First-principles data

Compound & Symmetry & Method & Mean distance from Cr to its 5 nearest neighbours [Å] \\
\hline
CrW5Os2S8 & P1 & r²SCAN & 2.380 \\